r²SCAN run on PbNbS₂ [P6₃/mmc, No. 194] finished: cell volume per atom = 22 A^3/atom
r²SCAN run on γ-silver iodide finished: mh* along the heaviest direction = 0.86 m_0, splitting between the top two valence bands at the VBM = 0.00 eV, smallest splitting between the lowest and next conduction bands near the conduction band minimum = 4.35 eV, minimum energy spacing between the highest and second-highest valence bands near the band edge = 0.00 eV, splitting between the spin-up and spin-down conduction band minima = 0.00 eV, splitting between the spin-up and spin-down valence band maxima = 0.00 eV